First-principles data

Compound; System; Functional; Remark; Stable charge across the gap of amorphous In3GaZn2O8 [e]
regular In atom (as a self-trapping site) near the interface of amorphous HfO2 on amorphous In3GaZn2O8; 6.2 Å from interface 2 in a-In3GaZn2O8, coordinated by 4 O; TASK; "one site in one model; shallow levels aren't counted"; 0.00